DFT results

Compound  Space group  Case  Theory  Remark  Surface energy [J/m^2]
Co2MgNb(110) surface  Fm-3m  film thickness 8.4 Å  HISS  doubtful: it includes the strain energy of another functional's geometry  1.80
CaSr8(001) surface  I4/mmm  film thickness 11.8 Å  PBEsol  -  0.40
HfNiPd(100) surface  I4mm  film thickness 8.2 Å  SevenNet-0 (machine-learned potential)  -  1.78
CoPd(0001) surface  R-3m  film thickness 8.4 Å  MACE-MPA-0 (machine-learned potential)  -  1.13
Al2AuTi3(100) surface  Cmmm  film thickness 7.8 Å  r²SCAN+D3(BJ)+SOC  doubtful: it includes the strain energy of another functional's geometry  2.20
SrLa4Te5  I4/mmm  (100) surface, 6.8 Å film  HSE06  doubtful: it includes the strain energy of another functional's geometry  0.68
Al2Cu2Zn(100) surface  Pmmn  film thickness 6.1 Å  r²SCAN+rVV10  -  1.56
Ti2VSn  P4/mmm  (110) surface, 7.0 Å film  r2SCAN  doubtful: it includes the strain energy of another functional's geometry  1.66
Au4Mg3Y2(10-10) surface  P-3m1  film thickness 16.4 Å  HSE06  doubtful: it includes the strain energy of another functional's geometry  0.98
Al5AuPtSr(100) surface  Imm2  film thickness 4.1 Å  PET-OMAD-S (machine-learned potential)  -  1.14
Pd2SbSr(001) surface  Pnma  film thickness 9.5 Å  PBEsol  -  1.01
Au3In  Pmmn  (001) surface, 15.4 Å film  OFR2  doubtful: it includes the strain energy of another functional's geometry  0.72
CuTi2W(110) surface  P4/mmm  film thickness 6.7 Å  HSE06  doubtful: it includes the strain energy of another functional's geometry  2.39
AsMgRu(10-10) surface  P-62m  film thickness 5.8 Å  PET-MAD-S 1.6 (machine-learned potential)  -  1.50
B2CNi2Yb(100) surface  I4/mmm  film thickness 5.2 Å  MS0  doubtful: it includes the strain energy of another functional's geometry  2.07
C2GeSi3(100) surface  Pmn21  film thickness 9.3 Å  LDA  doubtful: it includes the strain energy of another functional's geometry  1.89
PbSnO3  R-3  (11-20) surface, 5.5 Å film  r2SCAN  -  0.76
Nb5S2(110) surface  I4/mmm  film thickness 4.7 Å  SCAN+rVV10  doubtful: it includes the strain energy of another functional's geometry  1.77
O2V(010) surface  P-1  film thickness 5.0 Å  PBEsol  -  0.51
RuCo2Ni2Al5  P4mm  (110) surface, 8.2 Å film  MACE-MPA-0 (machine-learned potential)  -  1.86
MgSbZr(001) surface  P4/nmm  film thickness 14.7 Å  SevenNet-0 (machine-learned potential)  -  0.34
LaRuSn(001) surface  C2/m  film thickness 14.9 Å  BLYP  doubtful: it includes the strain energy of another functional's geometry  0.57
As2CaCu2(100) surface  P4/nmm  film thickness 4.1 Å  PBEsol  -  0.77
BaMn2PAs  I4mm  (100) surface, 5.7 Å film  MACE-MPA-0 (machine-learned potential)  -  1.11